{"formula": "IrYP", "sg": "P-6m2", "xc": "r²SCAN", "volume [Å³/atom]": 18.9}
{"formula": "W2V5", "sg": "R-3m", "xc": "PET-MAD-S 1.6 (machine-learned potential)", "volume [Å³/atom]": 14.2}
{"formula": "Pd2NiLa3Mg3", "sg": "P-62m", "case": "+2% biaxial strain in the (10-10) plane", "xc": "HSE", "volume [Å³/atom]": 23.9}
{"formula": "CdGeTe2", "sg": "P4/mmm", "xc": "PET-OMAD-S (machine-learned potential)", "volume [Å³/atom]": 26.2}
{"formula": "Ba2SbTaO6", "sg": "C2/m", "xc": "SevenNet-0 (machine-learned potential)", "volume [Å³/atom]": 15.8}
{"formula": "PbAl2HfO6", "sg": "Amm2", "xc": "r2SCAN+rVV10", "volume [Å³/atom]": 11.0}
{"formula": "C18H14O2Se2", "sg": "P-1", "case": "at 2 GPa", "xc": "BEEF-vdW", "volume [Å³/atom]": 10.4}
{"formula": "Zn3Hg2MgTe6", "sg": "Pmm2", "case": "at 4 GPa", "xc": "r²SCAN", "volume [Å³/atom]": 29.3}